{"compound": "LiTiPd2", "space_group": "I4/mmm", "method": "r2SCAN meta-GGA", "net spin moment [μ_B/atom]": 0.00}
{"compound": "Ti2NbIn", "space_group": "P4/mmm", "method": "PBEsol with the coupling to phonons", "Sommerfeld coefficient [mJ/(mol K²)]": 14.01}
{"compound": "K2CdGe2F12", "space_group": "I-4", "method": "r2SCAN meta-GGA", "enthalpy of formation [eV/atom]": -2.76}
{"compound": "Ba5Zr5Ge2S19", "space_group": "P21", "method": "r2SCAN+rVV10", "theoretical band gap [eV]": 1.33}
{"compound": "Lu2Rh2Pb", "space_group": "Cmmm", "method": "DFT (PBEsol)", "net spin moment [μ_B/atom]": 0.00}
{"compound": "Ca2ScS3", "space_group": "P-3m1", "method": "r2SCAN meta-GGA", "net spin moment [μ_B/atom]": 0.00}
{"compound": "PtCuBe4", "space_group": "R3m", "method": "r2SCAN meta-GGA", "net spin moment [μ_B/atom]": 0.00}
{"compound": "Na3Li5Si2O8", "space_group": "C2/c", "method": "r2SCAN meta-GGA", "remark": "without LO-TO splitting", "maximum zone-center phonon frequency (no LO-TO splitting) [cm-1]": 986}
{"compound": "SrGe2P2", "space_group": "P4_2mc", "system": "start: r²SCAN", "method": "GW (G₀W₀@r2SCAN)", "theoretical band gap [eV]": 1.27}
{"compound": "Pd2GeTe6", "space_group": "P-3m1", "method": "r2SCAN meta-GGA", "volume per atom [Å3/atom]": 25.9}
{"compound": "KZn4P3", "space_group": "R-3m", "method": "r2SCAN meta-GGA", "ω_max(Γ) without LO-TO splitting [cm-1]": 328, "lowest optic-mode frequency ω_opt,min [cm-1]": 50, "frequency of K vibrating in phase with its periodic images [cm-1]": 118}
{"compound": "K3Sc2V3O12", "space_group": "Ia-3d", "method": "HSE06 hybrid DFT", "theoretical band gap [eV]": 4.82}